With r2SCAN+rVV10, we obtain for In3Te4 (P-43m, cubic) a real permittivity ε′ at 633 nm of 8.5 and an imaginary part of the dielectric function at 633 nm of 0.19.
Calculations on Au2SnZr (I4/mmm, tetragonal) with r²SCAN yield a real permittivity ε′ at 633 nm of 0.67 and an imaginary part of the dielectric function at 633 nm of 28.
With r²SCAN, we obtain for Ag2LaMg3 (C2/m, monoclinic) a real permittivity ε′ at 633 nm of -11 and an imaginary part of the dielectric function at 633 nm of 14.
With r²SCAN, we obtain for Ga2Mo5Ti (P-4m2, tetragonal) a real permittivity ε′ at 633 nm of 5.2 and an imaginary part of the dielectric function at 633 nm of 30.
Calculations on Ga3La2Pt4Sb (P-4m2, tetragonal) with r²SCAN yield a real permittivity ε′ at 633 nm of -4.5 and an imaginary part of the dielectric function at 633 nm of 13.
With r²SCAN, we obtain for CoPd2Pt (P4/mmm) a real permittivity ε′ at 633 nm of -17 and an imaginary part of the dielectric function at 633 nm of 23.
With r²SCAN, we obtain for AsLaOTi (P4/nmm, tetragonal) a real permittivity ε′ at 633 nm of 5.8 and an imaginary part of the dielectric function at 633 nm of 3.0.
With r2SCAN+rVV10, we obtain for In2SbTe (P4/mmm, tetragonal) a real permittivity ε′ at 633 nm of 9.3 and an imaginary part of the dielectric function at 633 nm of 31.
With r²SCAN, we obtain for S4Ti3 (P63/m, hexagonal) a real permittivity ε′ at 633 nm of 1.1 and an imaginary part of the dielectric function at 633 nm of 9.3.
Calculations on YTiGe (I4/mmm) with r²SCAN yield a real permittivity ε′ at 633 nm of 7.5 and an imaginary part of the dielectric function at 633 nm of 19.
With r²SCAN, we obtain for Mn3Ru4V (Pmmm, orthorhombic) a real permittivity ε′ at 633 nm of 6.4 and an imaginary part of the dielectric function at 633 nm of 35.
Calculations on Ni2RhZn4 (I4/mmm) with r²SCAN yield a real permittivity ε′ at 633 nm of -9.5 and an imaginary part of the dielectric function at 633 nm of 18.